{"compound": "CdO3Sr2", "space_group": "P-3m1", "method": "DFT-LDA", "V/N [Å³ per atom]": 14.7}